First-principles data

Q: What does LDA (VWN) give for cubic Er3InC [Pm-3m] (lattice fixed to that of Er3InO)?
A: The density of states within about 0.2 eV of the Fermi energy is 7.807 states/eV per atom, the spin polarization around the Fermi energy is -89.54 % and the largest single-site spin moment (m_max) is 2.616 Bohr magnetons.

Task: estimate the HSE12s result for LaYIr2B2N2 [P4mm].
Answer: density of states within about 0.2 eV of the Fermi energy 0.167 states/eV per atom

Task: estimate the GGA-PBEsol result for V4In2CO [P-3m1].
Answer: density of states within about 0.2 eV of the Fermi energy 0.735 states/eV per atom, arithmetic mean of the Voigt and Reuss shear moduli 64.88 GPa, VRH-averaged elastic modulus E 170.2 GPa, C11 219.4 GPa, C12 134.1 GPa and C13 95.68 GPa

Q: What does r²SCAN give for LaCuMnGe2 [I-4m2]?
A: The density of states within about 0.2 eV of the Fermi energy is 0.385 states/eV per atom, the spin polarization around the Fermi energy is -33.90 % and the largest single-site spin moment (m_max) is 3.845 Bohr magnetons.

Q: What does GGA-PBEsol give for orthorhombic TiRhPtAu [Pmmm] (remark: doubtful: the average over energy may be far from the value at the Fermi level itself, and can even change the other way)?
A: The density of states within about 0.2 eV of the Fermi energy is 0.397 states/eV per atom.

Task: estimate the GGA-PBEsol result for In4P3N [R3m].
Answer: density of states within about 0.2 eV of the Fermi energy 0.065 states/eV per atom

Task: estimate the MS1 result for rocksalt InTe (under +1.5% shear between [001] and [110]).
Answer: density of states within about 0.2 eV of the Fermi energy 0.456 states/eV per atom, average band velocity magnitude at E_F 10.23 10⁵ m/s, E_strain 0.436 meV/atom and shearing stress (τ) 0.265 GPa

Task: estimate the WC result for tetragonal Ni2CuIn [P4/mmm].
Answer: density of states within about 0.2 eV of the Fermi energy 0.339 states/eV per atom and average band velocity magnitude at E_F 4.392 10⁵ m/s

Q: What does PBEsol+D3(BJ) give for Au2Br3Cl [Pm]?
A: The density of states within about 0.2 eV of the Fermi energy is 0.727 states/eV per atom.

Q: What does GGA-PBEsol give for hexagonal NiCo2SiGe [P-6m2] (at 12 GPa)?
A: The density of states within about 0.2 eV of the Fermi energy is 0.833 states/eV per atom, the intraband plasma frequency ω_p (isotropic average) is 4.260 eV, the Drude plasma frequency for light polarized in the basal plane is 4.662 eV, the ω_p ∥ c is 3.311 eV, the ρ × λ (directional average) is 10.61 10⁻¹⁶ Ω m² and the resistivity–mean free path product in the basal plane is 9.265 10⁻¹⁶ Ω m².

Task: estimate the mBEEF result for YHf2N3 [P-3m1] (-2% uniaxial strain along [0001]).
Answer: density of states within about 0.2 eV of the Fermi energy 0.239 states/eV per atom, E_strain 6.019 meV/atom and σ_uniaxial (tensile > 0) -7.740 GPa

Task: estimate the r²SCAN result for rhombohedral MoV2C2 [R-3m].
Answer: density of states within about 0.2 eV of the Fermi energy 0.719 states/eV per atom

Task: estimate the OFR2 result for Zr5Zn [P-62m].
Answer: density of states within about 0.2 eV of the Fermi energy 0.939 states/eV per atom

Q: What does GAM give for orthorhombic Mo2RhAl [Pmmm]?
A: The density of states within about 0.2 eV of the Fermi energy is 0.648 states/eV per atom and the average band velocity magnitude at E_F is 3.698 10⁵ m/s.

Task: estimate the MS1 result for rhombohedral Y2ZnPt3 [R-3m] (lattice fixed to that of Y2ZnNi3).
Answer: density of states within about 0.2 eV of the Fermi energy 0.466 states/eV per atom

Task: estimate the r²SCAN result for orthorhombic MgZr3N [Pmmm] (uniaxially strained by -3.6% along [100]).
Answer: density of states within about 0.2 eV of the Fermi energy 0.619 states/eV per atom, E_strain 16.06 meV/atom and σ_uniaxial (tensile > 0) -7.144 GPa

Task: estimate the r2SCAN+D3(BJ) result for Sc2C [P63mc].
Answer: density of states within about 0.2 eV of the Fermi energy 0.668 states/eV per atom

Task: estimate the HSE result for tetragonal Ca4CoCuAg2N2 [I4/mmm].
Answer: density of states within about 0.2 eV of the Fermi energy 0.358 states/eV per atom, spin polarization around the Fermi energy -21.39 % and largest single-site spin moment (m_max) 1.858 Bohr magnetons

Task: estimate the r²SCAN result for tetragonal SrRhGe3 [I4mm].
Answer: density of states within about 0.2 eV of the Fermi energy 0.341 states/eV per atom

Task: estimate the HSE result for tetragonal TaZnAg [P4/nmm].
Answer: density of states within about 0.2 eV of the Fermi energy 0.422 states/eV per atom

Task: estimate the r2SCAN+rVV10 result for cubic Ti3Cu [Pm-3n].
Answer: density of states within about 0.2 eV of the Fermi energy 1.132 states/eV per atom

Q: What does MS-B86bl give for rhombohedral Pt3Te2 [R32]?
A: The density of states within about 0.2 eV of the Fermi energy is 0.301 states/eV per atom.

Q: What does r²SCAN give for rhombohedral ZnSiAs2 [R3m]?
A: The density of states within about 0.2 eV of the Fermi energy is 0.099 states/eV per atom.

Q: What does HSE give for monoclinic Zr2TaMo3 [P2/m]?
A: The density of states within about 0.2 eV of the Fermi energy is 0.908 states/eV per atom.

Q: What does HSE give for omega-Ti (uniaxially strained by +2.4% along [1-100]) (remark: doubtful: the average over energy may be far from the value at the Fermi level itself, and can even change the other way)?
A: The density of states within about 0.2 eV of the Fermi energy is 0.397 states/eV per atom.

Task: estimate the HSE result for hexagonal TaNi6Zn [P-6m2].
Answer: density of states within about 0.2 eV of the Fermi energy 0.230 states/eV per atom

Q: What does GW (G0W0@PBEsol) give for hcp Al [P63/mmc] (+1.6% uniaxial strain along [0001]) (remark: doubtful: the k-mesh, or the interpolation on it, may be too coarse)?
A: The density of states within about 0.2 eV of the Fermi energy is 0.417 states/eV per atom.

Q: What does GGA-PBEsol give for A15 Nb3Pt [Pm-3n]?
A: The density of states within about 0.2 eV of the Fermi energy is 1.269 states/eV per atom.

Task: estimate the GGA-PBEsol result for orthorhombic W2CSi [Imm2].
Answer: density of states within about 0.2 eV of the Fermi energy 0.286 states/eV per atom, average band velocity magnitude at E_F 4.554 10⁵ m/s, arithmetic mean of the Voigt and Reuss shear moduli 132.1 GPa, VRH-averaged elastic modulus E 335.6 GPa, intraband plasma frequency ω_p (isotropic average) 3.771 eV and ρ × λ (directional average) 18.77 10⁻¹⁶ Ω m²

Q: What does BLYP give for tetragonal Zr2Nb2CN3 [P4mm]?
A: The density of states within about 0.2 eV of the Fermi energy is 0.360 states/eV per atom.

Q: What does HSE give for Mg2NiAg3 [R-3m] (on the lattice of Mg2NiCu3)?
A: The density of states within about 0.2 eV of the Fermi energy is 0.261 states/eV per atom.

Q: What does DFT-LDA give for orthorhombic ZrWB4 [Immm]?
A: The density of states within about 0.2 eV of the Fermi energy is 0.263 states/eV per atom.